Ta4Nb2VC7 [R3m], Si substituting for C (site 6 of 7), 14.3% Si by GAM -> D(E) averaged from about 0.4 eV below to about 0.4 eV above E_F 0.471 states/eV per atom
intermetallic TiAl7 [Fm-3m, cubic], neutral antisite Al on the Ti sublattice (AlTi), 32-atom host supercell by PBEsol -> D(E) averaged from about 0.4 eV below to about 0.4 eV above E_F 0.549 states/eV per atom
A15 V3Au [Pm-3n] by rev-vdW-DF2 -> D(E) averaged from about 0.4 eV below to about 0.4 eV above E_F 1.430 states/eV per atom
β-Ti3Au [Pm-3n, cubic] by MVS -> D(E) averaged from about 0.4 eV below to about 0.4 eV above E_F 1.016 states/eV per atom
rubidium copper telluride RbCuTe3 [C2/c, monoclinic], substitutional Pd on the Cu site (PdCu), 1 out of 6 by r2SCAN -> D(E) averaged from about 0.4 eV below to about 0.4 eV above E_F 0.355 states/eV per atom
yttrium iridium germanide Y4Ir7Ge6 [Im-3m, cubic] by AM05 -> D(E) averaged from about 0.4 eV below to about 0.4 eV above E_F 0.389 states/eV per atom
intermetallic V2Ni13 [P-1, triclinic], neutral Ni vacancy (Vac_Ni) (site 4 of 7), 30-atom host supercell by r2SCAN -> D(E) averaged from about 0.4 eV below to about 0.4 eV above E_F 1.229 states/eV per atom
intermetallic Zn2In3 [P63/mmc, hexagonal], neutral Zn vacancy (VZn), 30-atom host supercell by r2SCAN+D3(BJ)-ATM+SOC -> D(E) averaged from about 0.4 eV below to about 0.4 eV above E_F 0.369 states/eV per atom
intermetallic Cu5Al11 [P4mm, tetragonal], substitutional Cd on the Al site (CdAl) (site 7 of 7), x_Cd = 4.55% by r2SCAN -> D(E) averaged from about 0.4 eV below to about 0.4 eV above E_F 0.327 states/eV per atom
intermetallic Co2Al5 [P63/mmc, hexagonal] by r2SCAN+rVV10 -> D(E) averaged from about 0.4 eV below to about 0.4 eV above E_F 0.256 states/eV per atom
VW5Mo6 [Immm], Pb substituting for Mo (next to 2 V and 6 W), 1 in 12 by r2SCAN+SOC -> D(E) averaged from about 0.4 eV below to about 0.4 eV above E_F 0.513 states/eV per atom
Ga2AlN2As [P3m1, trigonal], substitutional Cd on the Al site (CdAl) (3-fold site), 1 out of 6 by HSE06 -> D(E) averaged from about 0.4 eV below to about 0.4 eV above E_F 0.060 states/eV per atom